First-principles data

With r²SCAN, harmonic, we obtain for K2Au7Cd12 in P-6 a 1D u_rms(Au) at 298 K (r2SCAN) of 0.140 Å.